First-principles data

Formula; Space group; Theory; Largest atomic magnetic moment [μ_B]; μ_0M_s [T]; Unsigned degree of spin polarisation at E_F [%]; Magnetic energy difference ΔE = E_other − E_FM (lowest-energy other order) [meV per magnetic atom]
RbPd₂I₄; #47; r²SCAN+rVV10; 0.25; 0.00; 0.0; -6